hydroxylated monoclinic HfO2(-111), with 2.3 terminal OH and 2.3 bridging OH per nm², band of the Hf-O stretch of OH bonded to two Hf (mixed with the Hf-F stretch of F bonded to Hf and W; the higher in wavenumber of 2 such; one mode per cell) at the reacting site after the step O-H* + WF6 → O-WF5* + HF, 1.3 nm² cell / r2SCAN+rVV10 (remark: other bonds also changed, which the equation doesn't show; the product may have lower forms; less sure, as it couples to atoms that were held) / share of the named motion in the band: 69 %
a Si dangling bond (backed by two Si and one O) near the interface of HfSiO4 on Si(001), 0.7 Å into the Si from interface 1, the upper (001) face of Si against HfSiO4, total charge 0, reaction: Si-H + H′2 → Si-H′ + HH′ / HSE06 hybrid DFT (remark: one path at one site in one model; this method missed its lab check) / forward barrier: 2.07 eV
isolated Ir_ad on Pt(111) (biaxial tension, ε = 3%) / DFT (PBEsol) (remark: the same calculation in r2SCAN+rVV10 missed its lab check on metal adatoms; functionals disagree on its spin) / adsorption energy from the free atom (negative if bound): -6.310 eV
wurtzite AlN in P6_3mc, hexagonal, Al-site Mg complexed with Al-site Mg, charge +1, spin 3/2, about C1 symmetry, nucleus: N with 2 Al at 1.87 to 1.88 Å and 2 Mg at 2.05 to 2.09 Å, with the most spin / PBEsol on HSE06 geometries (remark: not a gapped ground state in this method) / isotropic ¹⁴N hyperfine coupling a: 3.00 MHz / axial ¹⁴N hyperfine coupling b (A∥ = a + 2b): 6.30 MHz / quadrupole coupling eQVzz/h of ¹⁴N: 3.07 MHz / net spin on the atom (in its Voronoi cell): 0.521 electrons
TiO2(001) (anatase, hydroxylated, terminal OH at 4.7 nm⁻²), surface O atom (bonded to Ti, and to Si of the adsorbate; accepting an H bond from O; 0.1 Å above the adsorbate-free surface's top heavy atom) beside the adsorbed product of the step O-H* + SiH2(NEt2)2 → O-SiH2(NEt2)* + HNEt2, coverage 0.78 per nm² / HSE06 ΔSCF on r2SCAN+rVV10 geometries (remark: its lab check passed, but had no case like this; the real surface's full reconstruction is left out; the product may have lower forms) / core-level O 1s binding energy (from the vacuum level of the adsorbate-free surface, calibrated to one measured line): 536.29 eV / core-level O 1s binding-energy shift (relative to the substrate's own line): 0.53 eV
aqueous conversion of [Sn(C6H4O2)(OH)3(H2O)]⁻ (octahedral, singlet, ligand bound by 2 phenolic O) to [Sn(C6H4O2)(OH)3]⁻ (trigonal bipyramidal, singlet, ligand bound by 2 phenolic O), balanced by liquid water; ligand, in any protonation state: catecholate / ωB97M-V/SMD//B3LYP-D4 with no outer waters (remark: not checked against measurements) / standard Gibbs energy change at 25 °C: 5.1 kJ/mol
interstitial O near the interface of amorphous HfO2 on amorphous InGaZn4O7, 0.3 Å into the amorphous HfO2 from interface 2, bonded to 1 O at charge +2, bonded to 1 Hf + 1 In + 1 Zn at charge -2 / HISS (remark: one site in one model; shallow levels aren't counted; includes a wider rearrangement of the stack; the defect moves or rebonds away from this site; its depth differs with its charge) / stable charge with the Fermi level at the VBM of amorphous InGaZn4O7: 2 e / stable charge with the Fermi level at the CBM of amorphous InGaZn4O7: -2 e
gas-phase dissociation SbH2(NEt2) → SbH2 + NEt2 / r2SCAN-D4//ωB97X-D3(BJ) (remark: not checked against measurements) / bond dissociation energy at 0 K: 1.73 eV
PH3 adsorbed on a bare ZrN(100) slab, coverage 0.73 per nm², intact / vdW-DF2 (remark: the same calculation in r2SCAN+rVV10 missed its lab check; the program warned about an electronic state) / adsorption energy (negative if bound): -0.60 eV
Ga vacancy with added H near the interface of amorphous SiO2 on β-Ga2O3(-201), 2.5 Å into the β-Ga2O3 from interface 1 / HISS (remark: one site in one model; includes a wider rearrangement of the stack; not checked against measurements) / passivation reaction energy (negative if exothermic) exchanging atoms with H2 molecules (Fermi level at mid-gap of β-Ga2O3): -1.62 eV
a-In–Ga–Zn–O with cation ratio In:Ga:Zn = 2:3:1, O atom (bonded to 1 Ga and 1 Zn; to 2 Ga and 1 Zn without the defect; 1.50 Å from the defect) at interstitial H (charge -1; as a hydroxyl; nearest metals In at 2.3 Å, Ga at 2.5 Å, Ga at 2.6 Å, Ga at 2.7 Å and Zn at 3.0 Å) / HSE06 on r2SCAN geometries (remark: such values missed their lab check; a learned potential made the glass; metals trap two of the electrons, and in HSE06 such forms are almost never as stable as charge +1; includes a lasting rearrangement of the glass; the sign means little, as η is near 1) / quadrupole coupling C_Q of ¹⁷O: 3.33 MHz
hexagonal GeO2, Ge-site Al complexed with O-site N, charge 0, spin 1, about C1 symmetry / PBEsol on HSE06 geometries (remark: such values missed their lab check; not corrected for spin contamination; values under 150 MHz may be the supercell's) / zero-field splitting D (spin-spin part only): 42649 MHz / size of the zero-field splitting E (spin-spin part only): 125 MHz
AlSb:O (F-43m, N_O = 5.4×10²⁰ cm⁻³, 3.12% of Sb sites), periodic array of neutral dopants, at the undoped r2SCAN+rVV10 lattice, site symmetry 3m, no spin-orbit coupling / r2SCAN meta-GGA (remark: not checked against measurements) / dopant scattering potential for electrons (rms matrix element times cell volume, between states 1.02 Å⁻¹ apart and 0.02 eV from the band edge): 89 eV Å³
an O vacancy near the interface of HfO2 on Ga-terminated GaAs(001), 2.3 Å into the amorphous HfO2 from interface 2, the lower cation-terminated (001) face of GaAs against HfO2, at a site bonded to 3 Hf / HSE06 hybrid DFT (remark: one site in one model; one charge is only metastable; the defect moves or rebonds away from this site; not converged with the cell's size; a charge may be bound only by the small cell; a lower structure may be missing; this method missed its lab check; includes rebonding) / vertical level above valence band of GaAs (charge +1 to +2): 1.09 eV / relaxation energy after the vertical transition (charge +1 to +2): 1.44 eV / mass-weighted displacement ΔQ between the charge states (+2/+1): 5.9 amu^½ Å
gaseous Rh(EtCp)(CO)2, name: dicarbonyl(ethylcyclopentadienyl)rhodium / G0W0@ωB97X-D3(BJ)//ωB97X-D3(BJ) (remark: not checked against measurements) / binding energy of occupied level 1 (counted from the highest, with levels of like energy grouped): 7.4 eV / binding energy of occupied level 2 (counted from the highest, with levels of like energy grouped): 8.3 eV / binding energy of occupied level 3 (counted from the highest, with levels of like energy grouped): 9.3 eV / binding energy of occupied level 4 (counted from the highest, with levels of like energy grouped): 9.5 eV / binding energy of occupied level 5 (counted from the highest, with levels of like energy grouped): 10.1 eV / binding energy of occupied level 6 (counted from the highest, with levels of like energy grouped): 10.5 eV
Co(EtCp) adsorbed on Co/Si-terminated CoSi2(110) / RPBE//rev-vdW-DF2 (remark: the same calculation in rev-vdW-DF2 missed its lab check) / formation energy (against Co(s), CH4(g) and H2(g)): 6.97 eV
breaking of the Ge-O bond in a cluster model of SiGe, GeH(SiH3)2-OH, on reaction with HF in the aqueous phase, 3 further explicit waters, etchant at 1 mol/L, associative path / ωB97M-V/SMD//B3LYP-D4 (remark: this method missed its lab check) / electronic energy of the reactant complex relative to the separated reactants: -32.9 kJ/mol / electronic energy of the first transition state relative to the separated reactants (Ge-F forms and 4 H transfers): 8.9 kJ/mol / electronic energy of the intermediate relative to the separated reactants (adduct): -49.7 kJ/mol / electronic energy of the product complex relative to the separated reactants: -48.8 kJ/mol
reaction Ti(CH3)(NH2)Cp2* + H* → Ti(NH2)Cp2* + CH4* on N/Ti-terminated TiN(100) / optB88-vdW//rev-vdW-DF2 (remark: the same calculation in rev-vdW-DF2 missed its lab check) / activation barrier from the separately adsorbed reactants: 1.00 eV
pristine ruthenium (0001) substrate, surface Ru atom (bonded to 9 Ru, and to C and Hf of the adsorbate; 0.1 Å above the adsorbate-free surface's top heavy atom; one of 2 alike) beside intact adsorbed HfCp2Me2, coverage 0.99 per nm² / PBEsol ΔSCF on r2SCAN+rVV10 geometries (remark: its lab check passed, but had no case like this; partly dissociated, with a bond stretched by over 18%) / core-level Ru 3d5/2 binding energy (from the Fermi level, calibrated to one measured line): 279.71 eV / core-level Ru 3d5/2 binding-energy shift (relative to the substrate's own line): -0.29 eV
AlN in the wurtzite structure with 25% Mg and 25% Zr cation substitution and with doped and dopant-free cation planes alternating along c, stress-free, Al24Mg12Zr12N48 cell / HSE06 hybrid DFT / longitudinal sound speed along c at open circuit: 7.74 km/s
shorted FeCAP made of (111)-oriented Pca21 Hf0.5Zr0.5O2 and Ru(0001) electrodes, 6 cation planes thick, ordered alloy, hcp Ru strained to fit the film, abrupt single-domain model, polarization counted from cubic fluorite, with Sc in place of all the outermost cations and 1/2 O removed for each outermost cation at its top interface, polarized toward the top interface / PBEsol on r2SCAN+rVV10 geometries (remark: not checked against measurements) / out-of-plane electric field in the film (negative if it opposes the polarization): 2.2 MV/cm
bromellite (BeO), Be-site Si, charge +2 / HSE06 (partly with r2SCAN force constants) + T-matrix (remark: not checked against measurements; the defect's scattering is probably a little low; a charged defect's resonance can depend on the cell's size) / lowest resonant phonon-scattering frequency (sharp or broad, from the scattering phase shifts): 9.5 THz
reaction 1/2 [Cu(Me-amd)]2(g) + 3/2 N2O(g) → Cu(s) + CH3NC(CH3)NCO(g) + H2(g) + 3/2 N2(g) + 1/2 H2O(g), Me-amd: N,N'-dimethylacetamidinate / RPBE//rev-vdW-DF2 (remark: this method missed its lab check, putting depositions too far uphill) / electronic reaction energy: -2.95 eV / reaction free energy with each gas at 1 bar (200 °C): -4.72 eV / reaction free energy with each gas at 1 bar (300 °C): -5.03 eV / reaction free energy with each gas at 1 bar (400 °C): -5.34 eV
additional magnesium atom in the amorphous SnO2 matrix, charge +2, Fermi level at mid-gap, mean over cells' lowest sites / DD-PBE0 on r2SCAN geometries (remark: not checked against measurements; a learned potential made the glass) / solution energy (against a free Mg atom): -8.46 eV